Calculations on Nd₆₃Ca (Fm3̄m, No. 225) with DFT (r2SCAN) yield an average volume per atom of 36 Å^3/atom.

Calculations on the (11-1) surface of baddeleyite-type NbON (P21/c) with DFT (r2SCAN) yield an E_vac − E_VBM of 6.5 eV.

With hybrid DFT (HSE06), we obtain for GaO (Imm2) a total magnetic moment per atom of 0.0 Bohr magnetons per atom.

Calculations on GaTbO₃ (Pnma, No. 62) (no spin) with r2SCAN+rVV10 (remark: 4f levels left out) yield a theoretical direct gap E_g^dir of 4.75 eV.

With r2SCAN+rVV10, we obtain for LaSi3N5 (P212121) an elongation ratio of the Wulff shape of 1.09, an equilibrium crystal shape (ECS) flatness of 1.004, a Wulff-averaged surface energy of 2.26 J/m², an energy of formation of a 5 nm nanocrystal of -1.329 eV/atom and a sphericity of the Wulff shape of 0.94.

With r2SCAN+rVV10, we obtain for the (100) surface of CuMgGaTe3 (Cm) (remark: may be polar) an E_surf of 0.5 J/m².

With DFT (r2SCAN), we obtain for Ti₅CN₄ (R3̄m, No. 166) a calculated density of 5.31 g/cc, an energy relative to competing phases of 11 meV/atom, a cohesive energy (E_coh) of 6.78 eV/atom and a DOS at E_F of 0.39 per eV per atom.

Calculations on GaPd₅P (P4/mmm, No. 123) with DFT (r2SCAN) yield a modulus of rigidity of 68 GPa and an E of 180 GPa.

Calculations on Mg₂AcSi₂ (P4/mmm, No. 123) with DFT (r2SCAN) yield an average energy of a set of vacancies of 1.54 eV.

Calculations on GaInAg₂O₄ (P3̄m1, No. 164) with evGW0 yield a theoretical electronic band gap of 2.1 eV.

With DFT (r2SCAN), we obtain for a neutral vacancy on the strontium sublattice in AgSrP (P6₃/mmc, No. 194) (Sr-rich) a formation energy E_f of 2.9 eV.

Calculations on Ba2Ca2As2O (I4/mmm) with hybrid DFT (HSE06) yield a theoretical direct gap E_g^dir of 1.08 eV and a theoretical band-gap energy (incl. SOC) of 0.96 eV.

Calculations on the (121) surface plane of Sn₄Ag₄Ce₃ (Immm, No. 71) with DFT (r2SCAN) yield a vacuum work function of 3.8 eV.

Calculations on a neutral Cu vacancy in Cu2ZnGeTe3S (Cm) (Cu-rich) with DFT (r2SCAN) yield a formation energy E_f of 0.4 eV.

Calculations on a neutral vacancy on the oxygen sublattice in Al₂CoO₄ spinel with r2SCANh yield a total magnetic moment difference (cell with one vacancy minus perfect cell) of 0.00 μB.

Calculations on Ni₁₂Fe₃Ge (Im3̄m, No. 229) with DFT (r2SCAN) yield an enthalpy of formation of -0.1 eV/atom.

With DFT (r2SCAN), we obtain for Hf₇N₈ (Fm3̄m, No. 225) a modulus of rigidity of 180 GPa and an E of 436 GPa.

Calculations on Rh₄NaAs₃ (P4/mmm, No. 123) with DFT (r2SCAN) yield a calculated density of 8.20 g/cc, an energy relative to competing phases of 9 meV/atom, a cohesive energy (E_coh) of 4.51 eV/atom and a DOS at E_F of 0.24 per eV per atom.

With the study of doping limits (r2SCAN, against HSE06's band edges), we obtain for Ag₂SiSe₂S (Cmc2₁, No. 36) an upper limit of the Fermi level under n-type doping, measured down from the CBM of 0.78 eV.

With DFT (r2SCAN), we obtain for Ni₂ZrGe₃ (I4/mmm, No. 139) a total magnetic moment per atom of 0.0 Bohr magnetons per atom.

With DFT (r2SCAN), we obtain for the (111) surface plane of Rh₃HfB (Pm3̄m, No. 221) a vacuum work function of 5.0 eV.

With r2SCAN+rVV10, we obtain for Y₂TeS₂ (Immm, No. 71) an ionisation energy of a hydrogen-like donor of 50.6 meV, an a_B* of a hydrogen-like donor of 10.7 angstrom and a total (electronic + ionic) dielectric constant ε_0 for screening of a point charge of 13.1.

With DFT (r2SCAN), we obtain for the (101̄0) surface plane of Bi₂PtHf₆ (P6̄2m, No. 189) an E_surf of 1.4 J/m².

With DFT (r2SCAN), we obtain for ZrB12 (Fm-3m) an enthalpy of formation of -0.2 eV/atom.